Simulation summary

formula	space group	system	method	remark	result
BaSrRu2O6	Imm2	-2.4% biaxial strain in the (001) plane	MACE-MPA-0 (machine-learned potential)	-	energy relative to the unstrained cell 11.65 meV/atom; mean in-plane stress, positive in tension -6.155 GPa
PtAu	P6̄m2, No. 187	under uniaxial strain of +0.5% in the [0001] direction	EAM (force field)	-	energy relative to the unstrained cell 0.213 meV/atom; uniaxial stress, positive in tension 0.846 GPa
InGaSe₂	-	two-dimensional (2D) nanosheet, biaxially strained in plane by +1.5%	GGA-PBEsol	-	energy relative to the unstrained cell 3.117 meV/atom; mean in-plane stress, positive in tension 1.132 N/m
MoSSe	-	two-dimensional (2D) nanosheet, biaxially strained in plane by -1%	GGA-PBEsol	-	energy relative to the unstrained cell 3.268 meV/atom; mean in-plane stress, positive in tension -1.631 N/m
Ba₃ZrTi₂O₉	P4/mmm, No. 123	shear strain of +1.5% between the [110] and [001] directions	r²SCAN	-	energy relative to the unstrained cell 1.066 meV/atom; shear stress 1.691 GPa
BaSc₂ZrS₄	C2/m, No. 12	ε_biax = +1.5% in the (001) plane	MACE-MPA-0 (machine-learned potential)	-	energy relative to the unstrained cell 3.738 meV/atom; mean in-plane stress, positive in tension 1.762 GPa
MgH₄ZnO₄	P2/m, No. 10	ε_biax = -1.2% in the (100) plane	MACE-MPA-0+D3(BJ) (machine-learned potential)	-	energy relative to the unstrained cell 1.462 meV/atom; mean in-plane stress, positive in tension -2.471 GPa
Sn₂SeTe	R3̄m, No. 166	under uniaxial strain of +1.5% in the [11̄00] direction	LDA	-	energy relative to the unstrained cell 1.251 meV/atom; uniaxial stress, positive in tension 0.953 GPa
In4SbBi3	Pmma	+6.75% shear strain between [100] and [001]	WC	doubtful	energy relative to the unstrained cell 5.942 meV/atom
L10 NiFe	P4/mmm, No. 123	under uniaxial strain of +3% in the [001] direction	MACE-MPA-0 (machine-learned potential)	-	energy relative to the unstrained cell 7.130 meV/atom; uniaxial stress, positive in tension 6.703 GPa
InGaAlSb₃	P3m1, No. 156	(0001)-plane biaxial strain: -3.6%, cell clamped out of plane	PET-OMat-S+D3(BJ) (machine-learned potential)	-	energy relative to the unstrained cell 30.99 meV/atom; mean in-plane stress, positive in tension -4.797 GPa
CrTaO₄	Cmmm, No. 65	ε_biax = -1% in the (001) plane	MACE-MPA-0 (machine-learned potential)	-	energy relative to the unstrained cell 2.707 meV/atom; mean in-plane stress, positive in tension -3.904 GPa
2H-LiNbS₂	-	under uniaxial strain of -1.2% in the [112̄0] direction	CHGNet 0.3.0 (machine-learned potential)	-	energy relative to the unstrained cell 0.484 meV/atom; uniaxial stress, positive in tension -0.763 GPa
NaCdSb	Pnma	+2.4% biaxial strain in the (100) plane	r²SCAN	-	energy relative to the unstrained cell 7.908 meV/atom; mean in-plane stress, positive in tension 1.874 GPa
InBAlN₃	P2₁, No. 4	under uniaxial strain of -3.6% in the [010] direction	GGA-PBEsol	-	energy relative to the unstrained cell 12.50 meV/atom; uniaxial stress, positive in tension -10.87 GPa
Sn₃Se₅S	-	two-dimensional (2D) nanosheet, biaxially strained in plane by +1%	SevenNet-l3i5 (machine-learned potential)	-	energy relative to the unstrained cell 1.542 meV/atom; mean in-plane stress, positive in tension 0.559 N/m